When AlCl3 (hexagonal) is measured, the formation enthalpy is -704.2 kJ/mol (298 K).
Q: What does r²SCAN give for cubic aluminium chloride (No. 214)?
A: The E_form is -1.76 eV/atom.

Q: What does r²SCAN give for Pd3S (R32)?
A: The E_form is -0.08 eV/atom.

Q: What does r2SCAN+D4 give for trigonal GaSiSe (No. 164)?
A: The E_form is -0.45 eV/atom.

In experiments on As2Se3 (phase not stated), the formation enthalpy is -102.6 kJ/mol, or -0.2127 eV/atom.
Task: estimate the r2SCAN+D4 result for rhombohedral arsenic selenide (No. 166).
Answer: E_form -0.10 eV/atom

Q: What does r2SCAN+rVV10 give for CrMoSe2S2 (Pmc21)?
A: The E_form is -0.72 eV/atom.

Q: What does HSE06 give for trigonal K2BaS2 (No. 164)?
A: The E_form is -1.56 eV/atom.

Q: What does HSE06 give for cubic Na2WO3(TeO3) (No. 198)?
A: The E_form is -1.75 eV/atom.

Task: estimate the r2SCAN+U result for orthorhombic Li2CrO3 (No. 70).
Answer: E_form -2.20 eV/atom

Q: What does r²SCAN give for orthorhombic CaHgTi2O6 (No. 26)?
A: The E_form is -2.78 eV/atom.

Q: What does HSEsol give for trigonal YCuZnAs2 (No. 156)?
A: The E_form is -0.85 eV/atom.

Q: What does r2SCANh give for Mg2Ga2(CN2)5 (P-1)?
A: The E_form is -0.31 eV/atom.

Q: What does r2SCAN+U give for trigonal Ni2Cr2Ge2O9 (No. 165)?
A: The E_form is -1.86 eV/atom.

Q: What does r2SCAN+rVV10 give for triclinic Sn7Te2Cl10 (No. 1)?
A: The E_form is -0.98 eV/atom.

Task: estimate the r²SCAN result for cubic Fe3Co9Si4 (No. 221).
Answer: E_form -0.38 eV/atom

Task: estimate the HSE06 result for type-II clathrate Ge (Fd-3m) (no spin).
Answer: E_form 0.03 eV/atom

Q: What does r²SCAN give for triclinic CsMg6Al5Te14 (No. 1)?
A: The E_form is -0.88 eV/atom.